Relaxed structures from a DFT study of interstitial O at the metastable form of the coincidence interface of C54 TiSi2(001) with N-terminated TiN(111)

They can include metastable forms and reference structures, such as a clean host or a free molecule. Learned potentials proposed many of the starting structures, and made any amorphous part.

A slab (N76Si80Ti97, net moment 2.6 μB), relaxed in r2SCAN with the first 59 atoms held:
253
Lattice="11.873 4.1324 0 2.3153 12.3972 0 0 0 33.23" pbc="T T F"
Ti 6.681 12.847 12.448
Ti 1.513 0.639 12.522
Ti 5.979 2.877 12.541
Ti 7.616 5.262 12.514
Ti 4.733 5.464 12.549
Ti 12.098 7.407 12.549
Ti 9.21 7.651 12.517
Ti 6.356 7.856 12.505
Ti 3.435 8.077 12.505
Ti 7.928 10.238 12.548
Ti 5.11 10.427 12.481
Ti 3.102 3.053 12.57
Ti 10.534 5.026 12.566
Ti 1.791 5.681 12.616
Ti 10.799 10.035 12.579
Ti 2.23 10.663 12.608
Ti 12.423 12.433 12.615
Ti 9.538 12.677 12.582
Ti 11.206 15.053 12.567
N 4.486 2.087 13.59
N 1.609 2.26 13.645
N 10.602 6.675 13.614
N 7.726 6.929 13.596
N 1.984 7.333 13.628
N 6.113 4.529 13.705
N 6.452 9.472 13.668
N 5.291 12.108 13.702
N 9.004 4.4 13.827
N 9.258 9.31 13.815
N 3.703 9.65 13.781
N 10.833 11.763 13.75
N 7.948 11.984 13.769
N 2.391 12.278 13.806
N 9.711 14.342 13.759
N 12.093 9.033 13.856
N 12.606 14.183 13.867
N 3.217 4.712 14.22
N 4.814 7.095 14.188
Si 4.128 8.533 15.147
Ti 4.155 11.219 15.131
Si 6.618 12.36 15.052
Ti 9.077 11.016 15.167
Si 8.97 5.514 15.3
Ti 6.744 7.011 15.324
Ti 11.276 15.274 15.314
Si 1.839 1.852 15.378
Ti 4.311 2.91 15.352
Si 6.627 4.293 15.409
Si 4.253 5.746 15.351
Ti 11.431 7.12 15.373
Si 9.136 8.355 15.383
Si 6.536 9.832 15.397
Si 11.361 12.067 15.446
Si 13.204 13.62 15.448
Si 9.004 14.188 15.393
Si 11.645 4.557 15.455
Ti 1.834 7.019 15.526
Si 11.561 9.672 15.485
Si 1.997 4.238 15.583
N 4.492 2.131 6.512
N 1.606 2.35 6.52
N 8.991 4.295 6.523
N 6.107 4.516 6.523
N 3.222 4.738 6.53
N 10.604 6.695 6.522
N 7.722 6.906 6.512
N 4.834 7.121 6.518
N 1.954 7.342 6.543
N 12.217 9.093 6.538
N 9.342 9.304 6.518
N 6.456 9.517 6.503
N 3.566 9.732 6.517
N 10.96 11.694 6.539
N 8.079 11.915 6.509
N 5.188 12.133 6.5
N 2.306 12.348 6.519
N 12.568 14.083 6.536
N 9.697 14.304 6.526
Ti 2.987 1.401 7.331
Ti 11.981 5.747 7.349
Ti 9.1 5.964 7.343
Ti 6.218 6.186 7.342
Ti 7.836 8.576 7.332
Ti 4.951 8.792 7.333
Ti 9.45 10.969 7.347
Ti 6.569 11.188 7.317
Ti 3.688 11.401 7.332
Ti 8.185 13.583 7.337
Ti 7.484 3.575 7.351
Ti 4.6 3.795 7.351
Ti 1.721 4.011 7.361
Ti 3.334 6.402 7.363
Ti 10.717 8.356 7.354
Ti 2.071 9.008 7.37
Ti 12.329 10.752 7.383
Ti 11.067 13.358 7.368
Ti 12.682 15.75 7.355
N 1.493 0.676 8.874
N 5.998 2.849 8.875
N 3.105 3.077 8.881
N 10.494 5.024 8.886
N 7.62 5.236 8.879
N 4.72 5.457 8.894
N 1.838 5.677 8.906
N 12.101 7.426 8.886
N 9.222 7.636 8.881
N 6.335 7.842 8.867
N 3.453 8.063 8.886
N 10.834 10.031 8.911
N 7.962 10.245 8.868
N 5.07 10.464 8.858
N 2.19 10.673 8.89
N 12.447 12.419 8.912
N 9.579 12.639 8.891
N 6.693 12.862 8.865
N 11.199 15.027 8.9
Ti 4.495 2.157 10.019
Ti 1.605 2.348 10.042
Ti 9 4.295 10.035
Ti 10.61 6.686 10.038
Ti 7.711 6.892 10.024
Ti 4.83 7.115 10.023
Ti 9.339 9.3 10.03
Ti 6.451 9.513 10.017
Ti 3.571 9.724 10.036
Ti 8.079 11.912 10.008
Ti 5.183 12.124 9.986
Ti 9.697 14.315 10.037
Ti 6.108 4.52 10.07
Ti 3.228 4.74 10.069
Ti 1.955 7.326 10.096
Ti 12.222 9.089 10.065
Ti 10.96 11.697 10.091
Ti 2.311 12.333 10.059
Ti 12.584 14.076 10.069
N 6.578 11.177 11.228
N 2.992 1.411 11.26
N 7.504 3.576 11.299
N 4.599 3.806 11.309
N 1.727 4.014 11.32
N 12.001 5.738 11.29
N 9.12 5.966 11.294
N 6.206 6.178 11.291
N 3.331 6.391 11.328
N 10.718 8.375 11.299
N 7.827 8.576 11.267
N 4.96 8.772 11.256
N 2.069 9.005 11.328
N 9.433 10.984 11.323
N 3.706 11.385 11.295
N 11.063 13.375 11.332
N 8.192 13.595 11.264
N 12.706 15.745 11.328
N 12.322 10.753 11.353
Ti 3.023 9.07 17.377
Ti 7.82 9.079 17.434
Si 7.789 11.811 17.423
Ti 10.168 13.198 17.441
Ti 5.478 13.253 17.382
Si 7.786 3.543 17.544
Ti 5.461 4.987 17.478
Ti 10.216 4.959 17.463
Si 3.149 6.329 17.55
Si 7.914 6.377 17.543
Si 5.43 7.72 17.48
Si 10.209 10.433 17.542
Si 5.451 10.58 17.471
Si 3.005 11.793 17.471
Si 12.571 14.681 17.52
Si 5.505 2.242 17.579
Si 0.789 2.27 17.625
Si 3.118 3.586 17.596
Si 10.188 7.668 17.587
Ti 12.633 9.089 17.653
Si 12.51 11.756 17.698
Si 10.154 3.591 19.642
Si 5.524 6.374 19.606
Si 3.035 7.735 19.594
Si 7.831 7.706 19.626
Ti 5.447 9.117 19.592
Si 3.108 10.475 19.584
Si 7.869 10.497 19.597
Si 5.387 11.856 19.592
Ti 7.809 13.204 19.647
Ti 0.718 0.793 19.669
Si 3.119 2.195 19.658
Si 0.7 3.54 19.747
Si 5.45 3.568 19.663
Ti 3.101 4.976 19.691
Ti 7.843 4.959 19.664
Si 10.263 6.333 19.663
Ti 10.226 9.083 19.704
Si 10.161 11.809 19.657
Ti 12.553 13.256 19.67
Si 10.212 14.601 19.655
Si 12.613 10.484 19.77
Ti 4.268 7.024 21.681
Si 6.671 8.409 21.725
Si 4.233 9.781 21.739
Ti 6.606 11.161 21.733
Ti 13.743 15.295 21.709
Si 4.258 1.494 21.777
Ti 6.672 2.889 21.811
Si 4.33 4.264 21.79
Si 9.055 4.272 21.778
Si 6.619 5.643 21.804
Si 11.396 5.644 21.823
Ti 9.044 7.04 21.777
Si 1.923 8.415 21.778
Si 8.973 9.794 21.798
Si 4.277 12.537 21.794
Si 9.053 12.548 21.825
Si 11.322 13.856 21.837
Ti 1.945 2.923 21.861
Si 1.897 5.637 21.862
Si 11.436 8.436 21.881
Ti 11.375 11.152 21.871
Si 4.323 8.344 23.74
Si 4.232 5.696 23.772
Si 6.781 9.745 23.806
Si 13.63 13.974 23.784
Si 1.893 1.486 23.902
Si 11.404 4.181 23.902
Si 8.91 5.625 23.897
Si 8.858 8.426 23.874
Si 6.654 12.525 23.932
Ti 4.261 2.838 23.978
Si 6.567 4.419 24.006
Ti 11.277 7.023 24.011
Ti 1.999 7.093 23.99
Ti 6.621 7.069 23.975
Si 11.666 9.691 24.025
Ti 4.346 11.081 23.975
Ti 9.015 11.123 24.043
Si 8.754 13.84 23.966
Ti 11.336 15.294 23.951
Si 11.579 12.423 24.058
Si 2.015 4.364 24.163
Si 5.581 8.922 25.735
Si 3.124 9.101 25.667
Si 10.094 9.197 25.713
Si 10.033 12.972 25.738
Si 0.671 1.864 25.94
Ti 4.767 4.734 25.928
Ti 10.112 4.715 25.944
Si 9.059 7.052 25.926
Si 6.855 11.081 25.891
Ti 7.127 3.076 26.023
Ti 5.204 13.008 26.034
Ti 12.482 14.011 26.003
Si 2.82 11.693 26.063
Si 2.738 3.22 26.279
Si 4.857 2.139 26.506

A slab (N76Si80Ti97, net moment 0.4 μB), relaxed in r2SCAN with the first 59 atoms held:
253
Lattice="11.873 4.1324 0 2.3153 12.3972 0 0 0 33.23" pbc="T T F"
Ti 6.681 12.847 12.448
Ti 1.513 0.639 12.522
Ti 5.979 2.877 12.541
Ti 7.616 5.262 12.514
Ti 4.733 5.464 12.549
Ti 12.098 7.407 12.549
Ti 9.21 7.651 12.517
Ti 6.356 7.856 12.505
Ti 3.435 8.077 12.505
Ti 7.928 10.238 12.548
Ti 5.11 10.427 12.481
Ti 3.102 3.053 12.57
Ti 10.534 5.026 12.566
Ti 1.791 5.681 12.616
Ti 10.799 10.035 12.579
Ti 2.23 10.663 12.608
Ti 12.423 12.433 12.615
Ti 9.538 12.677 12.582
Ti 11.206 15.053 12.567
N 4.486 2.087 13.59
N 1.609 2.26 13.645
N 10.602 6.675 13.614
N 7.726 6.929 13.596
N 1.984 7.333 13.628
N 6.113 4.529 13.705
N 6.452 9.472 13.668
N 5.291 12.108 13.702
N 9.004 4.4 13.827
N 9.258 9.31 13.815
N 3.703 9.65 13.781
N 10.833 11.763 13.75
N 7.948 11.984 13.769
N 2.391 12.278 13.806
N 9.711 14.342 13.759
N 12.093 9.033 13.856
N 12.606 14.183 13.867
N 3.217 4.712 14.22
N 4.814 7.095 14.188
Si 4.128 8.533 15.147
Ti 4.155 11.219 15.131
Si 6.618 12.36 15.052
Ti 9.077 11.016 15.167
Si 8.97 5.514 15.3
Ti 6.744 7.011 15.324
Ti 11.276 15.274 15.314
Si 1.839 1.852 15.378
Ti 4.311 2.91 15.352
Si 6.627 4.293 15.409
Si 4.253 5.746 15.351
Ti 11.431 7.12 15.373
Si 9.136 8.355 15.383
Si 6.536 9.832 15.397
Si 11.361 12.067 15.446
Si 13.204 13.62 15.448
Si 9.004 14.188 15.393
Si 11.645 4.557 15.455
Ti 1.834 7.019 15.526
Si 11.561 9.672 15.485
Si 1.997 4.238 15.583
N 4.492 2.131 6.512
N 1.606 2.35 6.52
N 8.991 4.295 6.523
N 6.107 4.516 6.523
N 3.222 4.738 6.53
N 10.604 6.695 6.522
N 7.722 6.907 6.512
N 4.834 7.121 6.518
N 1.954 7.342 6.543
N 12.217 9.093 6.538
N 9.342 9.304 6.518
N 6.455 9.517 6.503
N 3.566 9.732 6.517
N 10.96 11.694 6.539
N 8.079 11.915 6.509
N 5.188 12.133 6.5
N 2.306 12.348 6.519
N 12.568 14.083 6.536
N 9.697 14.304 6.526
Ti 2.987 1.402 7.331
Ti 11.981 5.747 7.349
Ti 9.1 5.964 7.343
Ti 6.218 6.186 7.342
Ti 7.836 8.576 7.332
Ti 4.951 8.792 7.333
Ti 9.45 10.969 7.347
Ti 6.569 11.188 7.317
Ti 3.688 11.401 7.332
Ti 8.185 13.583 7.337
Ti 7.483 3.576 7.351
Ti 4.6 3.795 7.351
Ti 1.721 4.011 7.361
Ti 3.334 6.403 7.363
Ti 10.717 8.356 7.354
Ti 2.071 9.008 7.37
Ti 12.329 10.752 7.383
Ti 11.067 13.358 7.368
Ti 12.682 15.75 7.355
N 1.493 0.676 8.874
N 5.997 2.849 8.876
N 3.105 3.077 8.881
N 10.494 5.024 8.886
N 7.62 5.236 8.879
N 4.72 5.457 8.894
N 1.838 5.677 8.906
N 12.101 7.426 8.886
N 9.222 7.637 8.881
N 6.335 7.842 8.867
N 3.452 8.063 8.886
N 10.834 10.031 8.91
N 7.962 10.245 8.867
N 5.069 10.464 8.857
N 2.19 10.673 8.89
N 12.447 12.419 8.912
N 9.579 12.639 8.891
N 6.692 12.863 8.865
N 11.199 15.027 8.9
Ti 4.495 2.157 10.019
Ti 1.605 2.348 10.043
Ti 9 4.295 10.035
Ti 10.609 6.686 10.038
Ti 7.711 6.893 10.024
Ti 4.83 7.116 10.024
Ti 9.339 9.3 10.03
Ti 6.451 9.513 10.016
Ti 3.571 9.724 10.036
Ti 8.079 11.912 10.008
Ti 5.182 12.124 9.986
Ti 9.697 14.315 10.037
Ti 6.108 4.52 10.07
Ti 3.227 4.74 10.069
Ti 1.956 7.326 10.096
Ti 12.222 9.088 10.064
Ti 10.96 11.697 10.091
Ti 2.311 12.333 10.06
Ti 12.584 14.076 10.069
N 6.578 11.177 11.229
N 2.993 1.411 11.26
N 7.504 3.576 11.299
N 4.599 3.806 11.309
N 1.727 4.014 11.32
N 12.001 5.738 11.29
N 9.12 5.966 11.294
N 6.206 6.178 11.291
N 3.331 6.391 11.327
N 10.719 8.376 11.299
N 7.827 8.576 11.268
N 4.96 8.773 11.256
N 2.068 9.005 11.328
N 9.433 10.984 11.323
N 3.706 11.385 11.295
N 11.063 13.375 11.332
N 8.192 13.595 11.264
N 12.706 15.745 11.328
N 12.322 10.753 11.353
Ti 3.026 9.064 17.381
Ti 7.821 9.077 17.431
Si 7.784 11.811 17.416
Ti 10.166 13.202 17.435
Ti 5.475 13.251 17.375
Si 7.784 3.543 17.547
Ti 5.462 4.99 17.477
Ti 10.214 4.954 17.461
Si 7.915 6.369 17.549
Si 5.428 7.72 17.486
Si 10.21 10.438 17.536
Si 5.457 10.58 17.477
Si 3.002 11.78 17.463
Si 12.573 14.672 17.531
Si 5.507 2.24 17.573
Si 0.785 2.274 17.618
Si 3.121 3.595 17.595
Si 3.151 6.336 17.562
Si 10.186 7.669 17.579
Ti 12.632 9.092 17.648
Si 12.508 11.765 17.705
Ti 0.734 0.785 19.641
Si 3.121 2.195 19.642
Si 5.446 3.565 19.649
Si 10.253 6.332 19.645
Si 5.525 6.378 19.614
Si 3.026 7.735 19.625
Si 7.834 7.702 19.626
Ti 5.45 9.108 19.604
Si 3.121 10.474 19.581
Si 7.865 10.499 19.59
Si 10.143 11.816 19.647
Si 5.385 11.853 19.597
Ti 7.804 13.208 19.642
Si 0.703 3.546 19.734
Si 10.149 3.587 19.651
Ti 7.847 4.948 19.681
Ti 3.108 4.98 19.703
Ti 10.215 9.091 19.693
Ti 12.552 13.252 19.703
Si 10.225 14.604 19.657
Si 12.617 10.482 19.765
Si 11.421 5.655 21.742
Ti 4.275 7.015 21.717
Si 6.67 8.371 21.718
Si 4.239 9.784 21.741
Ti 6.603 11.158 21.732
Ti 13.748 15.252 21.698
Si 4.264 1.546 21.766
Ti 1.934 2.861 21.837
Ti 6.666 2.893 21.793
Si 4.326 4.25 21.806
Si 9.059 4.261 21.845
Si 6.627 5.638 21.813
Ti 9.054 7.038 21.789
Si 11.41 8.466 21.839
Si 8.964 9.787 21.81
Ti 11.361 11.171 21.835
Si 4.268 12.575 21.842
Si 9.02 12.565 21.816
Si 1.905 5.63 21.882
Si 1.897 8.407 21.855
Si 11.307 13.873 21.895
Si 11.49 4.224 23.709
Si 4.262 5.674 23.793
Si 4.263 8.386 23.75
Si 6.768 9.679 23.786
Si 6.452 12.592 23.807
Si 1.796 4.222 23.944
Si 6.866 4.296 23.931
Si 9.144 5.699 23.935
Ti 11.394 7.067 23.925
Si 8.92 8.444 23.906
Si 8.821 13.923 23.938
Si 13.656 14.021 23.893
Ti 4.319 2.969 24.037
Ti 6.657 7.03 23.99
Si 11.633 9.768 23.974
Ti 4.264 11.092 23.984
Ti 8.863 11.177 24.028
Si 11.474 12.421 24.029
Si 1.741 1.42 24.148
Ti 1.974 7.063 24.064
Ti 11.397 15.308 24.118
Si 5.517 5.115 25.736
Si 3.098 9.022 25.7
Si 10.097 9.519 25.707
Si 2.966 5.085 25.786
Si 5.534 8.875 25.775
Si 6.65 10.96 25.805
Si 9.941 12.862 25.806
Ti 10.878 5.033 25.852
Si 9.728 7.243 26.024
Ti 7.313 13.316 25.969
Ti 8.013 5.342 26.1
Ti 12.433 13.571 26.062
Ti 6.822 2.911 26.203
Si 4.245 3.281 26.714
Si 9.274 3.374 26.877

A slab (N76Si80Ti97, net moment 2.5 μB), relaxed in r2SCAN with the first 59 atoms held:
253
Lattice="11.873 4.1324 0 2.3153 12.3972 0 0 0 33.23" pbc="T T F"
Ti 6.681 12.847 12.448
Ti 1.513 0.639 12.522
Ti 5.979 2.877 12.541
Ti 7.616 5.262 12.514
Ti 4.733 5.464 12.549
Ti 12.098 7.407 12.549
Ti 9.21 7.651 12.517
Ti 6.356 7.856 12.505
Ti 3.435 8.077 12.505
Ti 7.928 10.238 12.548
Ti 5.11 10.427 12.481
Ti 3.102 3.053 12.57
Ti 10.534 5.026 12.566
Ti 1.791 5.681 12.616
Ti 10.799 10.035 12.579
Ti 2.23 10.663 12.608
Ti 12.423 12.433 12.615
Ti 9.538 12.677 12.582
Ti 11.206 15.053 12.567
N 4.486 2.087 13.59
N 1.609 2.26 13.645
N 10.602 6.675 13.614
N 7.726 6.929 13.596
N 1.984 7.333 13.628
N 6.113 4.529 13.705
N 6.452 9.472 13.668
N 5.291 12.108 13.702
N 9.004 4.4 13.827
N 9.258 9.31 13.815
N 3.703 9.65 13.781
N 10.833 11.763 13.75
N 7.948 11.984 13.769
N 2.391 12.278 13.806
N 9.711 14.342 13.759
N 12.093 9.033 13.856
N 12.606 14.183 13.867
N 3.217 4.712 14.22
N 4.814 7.095 14.188
Si 4.128 8.533 15.147
Ti 4.155 11.219 15.131
Si 6.618 12.36 15.052
Ti 9.077 11.016 15.167
Si 8.97 5.514 15.3
Ti 6.744 7.011 15.324
Ti 11.276 15.274 15.314
Si 1.839 1.852 15.378
Ti 4.311 2.91 15.352
Si 6.627 4.293 15.409
Si 4.253 5.746 15.351
Ti 11.431 7.12 15.373
Si 9.136 8.355 15.383
Si 6.536 9.832 15.397
Si 11.361 12.067 15.446
Si 13.204 13.62 15.448
Si 9.004 14.188 15.393
Si 11.645 4.557 15.455
Ti 1.834 7.019 15.526
Si 11.561 9.672 15.485
Si 1.997 4.238 15.583
N 4.492 2.131 6.512
N 1.606 2.35 6.52
N 8.991 4.295 6.523
N 6.107 4.516 6.523
N 3.222 4.738 6.53
N 10.604 6.695 6.522
N 7.722 6.906 6.512
N 4.834 7.121 6.518
N 1.954 7.342 6.543
N 12.217 9.093 6.538
N 9.342 9.304 6.518
N 6.456 9.517 6.503
N 3.566 9.732 6.517
N 10.96 11.694 6.539
N 8.079 11.915 6.509
N 5.188 12.133 6.5
N 2.306 12.348 6.519
N 12.568 14.083 6.536
N 9.697 14.304 6.526
Ti 2.987 1.401 7.331
Ti 11.981 5.747 7.349
Ti 9.1 5.964 7.343
Ti 6.218 6.186 7.342
Ti 7.836 8.576 7.332
Ti 4.951 8.792 7.333
Ti 9.45 10.969 7.347
Ti 6.569 11.188 7.318
Ti 3.688 11.401 7.332
Ti 8.185 13.583 7.337
Ti 7.484 3.576 7.351
Ti 4.6 3.795 7.351
Ti 1.721 4.011 7.361
Ti 3.334 6.402 7.363
Ti 10.717 8.356 7.354
Ti 2.071 9.008 7.37
Ti 12.329 10.752 7.383
Ti 11.067 13.358 7.368
Ti 12.682 15.75 7.356
N 1.493 0.676 8.874
N 5.998 2.849 8.876
N 3.106 3.077 8.881
N 10.494 5.024 8.887
N 7.62 5.236 8.88
N 4.72 5.457 8.894
N 1.838 5.677 8.906
N 12.101 7.426 8.886
N 9.222 7.636 8.881
N 6.335 7.842 8.867
N 3.453 8.063 8.886
N 10.834 10.031 8.911
N 7.962 10.245 8.868
N 5.07 10.464 8.858
N 2.19 10.673 8.89
N 12.447 12.419 8.912
N 9.58 12.639 8.892
N 6.693 12.863 8.865
N 11.199 15.027 8.901
Ti 4.495 2.157 10.019
Ti 1.605 2.348 10.043
Ti 9 4.295 10.035
Ti 10.61 6.686 10.038
Ti 7.712 6.893 10.024
Ti 4.83 7.116 10.024
Ti 9.339 9.3 10.031
Ti 6.451 9.513 10.017
Ti 3.571 9.724 10.036
Ti 8.079 11.912 10.008
Ti 5.183 12.124 9.986
Ti 9.697 14.315 10.037
Ti 6.108 4.52 10.07
Ti 3.228 4.74 10.069
Ti 1.956 7.326 10.096
Ti 12.222 9.088 10.064
Ti 10.96 11.697 10.091
Ti 2.311 12.333 10.059
Ti 12.584 14.076 10.069
N 6.578 11.177 11.229
N 2.993 1.411 11.26
N 7.504 3.576 11.299
N 4.599 3.806 11.309
N 1.727 4.014 11.32
N 12.001 5.738 11.29
N 9.12 5.966 11.294
N 6.207 6.178 11.291
N 3.331 6.391 11.328
N 10.719 8.375 11.299
N 7.827 8.576 11.268
N 4.96 8.772 11.256
N 2.068 9.005 11.328
N 9.432 10.984 11.323
N 3.706 11.385 11.295
N 11.063 13.375 11.332
N 8.192 13.595 11.264
N 12.706 15.745 11.328
N 12.322 10.753 11.353
Ti 3.025 9.075 17.381
Ti 7.82 9.069 17.427
Si 7.786 11.805 17.405
Ti 10.166 13.2 17.437
Ti 5.479 13.251 17.373
Si 7.789 3.548 17.549
Ti 5.462 4.991 17.475
Ti 10.216 4.955 17.47
Si 5.427 7.721 17.481
Si 10.211 10.429 17.538
Si 5.452 10.573 17.47
Si 2.999 11.789 17.474
Si 12.576 14.678 17.532
Si 5.508 2.249 17.569
Si 0.785 2.269 17.625
Si 3.122 3.595 17.588
Si 3.153 6.344 17.553
Si 7.917 6.367 17.553
Si 10.185 7.662 17.589
Ti 12.632 9.093 17.651
Si 12.511 11.773 17.699
Si 3.117 2.19 19.627
Si 5.455 3.569 19.645
Si 5.532 6.378 19.605
Si 3.012 7.749 19.609
Si 7.843 7.699 19.633
Ti 5.452 9.11 19.601
Si 3.109 10.481 19.599
Si 7.885 10.488 19.564
Si 10.154 11.811 19.649
Si 5.388 11.856 19.576
Ti 7.819 13.198 19.616
Ti 0.728 0.793 19.67
Si 0.701 3.548 19.743
Si 10.158 3.581 19.667
Ti 7.851 4.95 19.69
Ti 3.103 4.987 19.683
Si 10.262 6.334 19.671
Ti 10.226 9.08 19.709
Ti 12.545 13.26 19.701
Si 10.226 14.608 19.657
Si 12.594 10.494 19.758
Si 4.285 1.541 21.721
Ti 4.267 7.04 21.674
Si 6.678 8.367 21.727
Si 4.239 9.795 21.745
Ti 6.622 11.129 21.675
Ti 13.767 15.297 21.744
Ti 1.95 2.874 21.828
Ti 6.658 2.889 21.796
Si 4.326 4.285 21.77
Si 9.079 4.261 21.841
Si 6.61 5.633 21.827
Si 11.397 5.638 21.824
Si 1.885 5.672 21.82
Ti 9.043 7.022 21.807
Si 1.908 8.444 21.838
Si 8.97 9.78 21.803
Si 4.303 12.537 21.809
Si 9.046 12.571 21.799
Si 11.41 8.432 21.895
Ti 11.353 11.165 21.859
Si 11.304 13.894 21.899
Si 4.208 5.736 23.741
Si 4.332 8.37 23.73
Si 6.591 12.473 23.69
Si 6.768 9.718 23.786
Si 6.764 4.242 23.945
Si 1.772 4.298 23.898
Si 11.572 4.289 23.865
Si 8.896 8.456 23.886
Si 13.692 14.076 23.918
Si 1.95 1.415 24.037
Ti 4.219 3.007 23.955
Si 9.076 5.65 23.952
Ti 6.662 7.013 24.026
Ti 1.95 7.077 24.013
Si 11.575 9.761 24.014
Ti 4.346 11.113 24.01
Ti 8.932 11.157 24.037
Si 11.511 12.463 24.016
Si 8.664 13.878 23.988
Ti 11.416 7.044 24.055
Ti 11.366 15.307 24.11
Si 5.322 5.151 25.708
Si 3.187 8.985 25.672
Si 2.896 5.308 25.793
Si 5.601 8.849 25.785
Si 10.075 9.36 25.757
Si 6.604 10.998 25.828
Si 10.089 13.202 25.762
Ti 6.238 13.486 25.838
Si 2.098 2.942 25.974
Ti 10.471 4.791 25.986
Si 9.389 7.127 25.988
Ti 7.83 5.125 26.119
Ti 12.609 13.427 26.061
Ti 6.254 2.8 26.197
Si 11.168 15.368 26.831
